Within TASK, an ultrathin sheet of GeI2 (germanium diiodide) (P-3m1) (2 layers thick) is found to have a theoretical band-gap energy of 2.94 eV. Ga6ZnHf (P4/mmm) was studied in r2SCAN meta-GGA, where its density of states within about 0.4 eV of the Fermi energy equals 0.375 states/eV per atom. LuY7C3N (R3m) was studied in r2SCAN meta-GGA, where its E_f equals -0.68 eV per atom. Within PET-OMAD-S (machine-learned potential), the (110) surface of HfZr4N (P-1) (11.1 Å film) is found to have a surface formation energy of 1.77 J/m2. Within optB88-vdW, neutral antisite arsenic on the antimony sublattice (As_Sb) (site 4 of 4) in Al5GaAs2Sb4 (P3m1) (supercell size: 48 atoms, reference: pure elements) (remark: doubtful: it includes the strain energy of another functional's geometry) is found to have an E_form of -0.74 eV. Within OFR2, neutral antisite phosphorus on the gallium sublattice (P_Ga) (next to 3 As and 1 P) in Al5Ga2PAs6 (Cm) (supercell size: 28 atoms, reference: pure elements) (remark: doubtful: it includes the strain energy of another functional's geometry) is found to have an E_form of 2.53 eV. The (110) surface of Ca2AuBi (Fm-3m) (10.6 Å film) was studied in DFT (PBEsol), where its surface formation energy equals 0.59 J/m2. SnMgCs2 (Cmcm) was studied in BEEF-vdW, where its GH equals 4.34 GPa, its polycrystalline Young's modulus (Hill) equals 11.23 GPa, its highest phonon frequency at q = 0 for the cell used in the calculation equals 274.3 1/cm, its νH equals 0.293, its longitudinal wave speed cL in a polycrystal equals 2.107 km/s and its isotropic aggregate VS equals 1.139 km/s. Within HSEsol, the (110) Co4IrFe surface (Pmmm) (t_film = 6.2 Å) (remark: not the ground state) is found to have a density of states within about 0.2 eV of the Fermi energy of 0.281 states/eV per atom, a spin polarization P close to the Fermi level of -23.61 % and a highest spin magnetic moment among all atomic sites of 3.198 μB. Within GW (G₀W₀@r²SCAN), iridium at the titanium position (Ir_Ti) in geikielite (magnesium titanate) (R-3) (1-in-8 replacement) is found to have a theoretical widest gap in the density of states around EF of 2.210 eV and a theoretical E_LUMO − E_HOMO of 1.576 eV. In the lab, undoped MgTiO3 (R-3) shows a band gap of 3.7 eV (298 K). NbTaN (P-3m1) was studied in DFT (PBEsol), where its density of states within about 0.2 eV of the Fermi energy equals 0.396 states/eV per atom, its GH equals 127.3 GPa, its polycrystalline Young's modulus (Hill) equals 330.1 GPa, its elastic constant C11 equals 459.6 GPa, its elastic constant C12 equals 128.5 GPa and its elastic constant C13 equals 203.4 GPa. Antimony at the germanium position (Sb_Ge) (4-fold site) in MgGe2O5 (C2/c) (1-in-8 replacement) was studied in r2SCAN meta-GGA, where its unit-cell parameter a equals 7.241 Å, its b equals 8.211 Å, its c lattice constant equals 7.109 Å, its average bond length at the dopant site (4 nearest neighbors) equals 1.967 Å and its per-atom volume change ΔV/V0 equals 2.625 %.